Calculated properties

PBE run on VCo3N (Pm-3m) finished: net magnetic moment μ = 0.92 Bohr magnetons per atom
PBEsol run on Co2Pd (P-3m1), (11-20)-oriented surface, t_film = 3.8 Å finished: net magnetic moment μ = 1.35 Bohr magnetons per atom
PBE+D3(BJ) run on GeCr2SiTe6 (R3), atomically thin sheet, 4-layer-thick film finished: net magnetic moment μ = 0.60 Bohr magnetons per atom
PBE run on Fe4Ni (Fmmm), (010)-oriented surface, t_film = 8.0 Å finished: net magnetic moment μ = 2.27 Bohr magnetons per atom
PBE run on MnVSi2 (P2_1), (100)-oriented surface, t_film = 4.6 Å finished: net magnetic moment μ = 0.00 Bohr magnetons per atom
PBE run on L10-ordered MnGa, (101)-oriented surface, t_film = 13.1 Å finished: net magnetic moment μ = 1.34 Bohr magnetons per atom
PBEsol run on Mg2MnB6 (C2/m), (001)-oriented surface, t_film = 18.4 Å finished: net magnetic moment μ = 0.27 Bohr magnetons per atom
rev-vdW-DF2 run on CoNiBr4 (P2/m), atomically thin sheet, 2-layer-thick film finished: net magnetic moment μ = 0.81 Bohr magnetons per atom
LDA run on Ru3Ga (P6_3/mmc) finished: net magnetic moment μ = 0.00 Bohr magnetons per atom
LDA+U run on tolbachite (copper(II) chloride) (C2/m), atomically thin sheet, 2-layer-thick film finished: net magnetic moment μ = 0.33 Bohr magnetons per atom
optB88-vdW run on RuCoSi2 (P2_1), (100)-oriented surface, t_film = 9.1 Å finished: net magnetic moment μ = 0.00 Bohr magnetons per atom
PBE run on chi-WCo3 finished: net magnetic moment μ = 0.22 Bohr magnetons per atom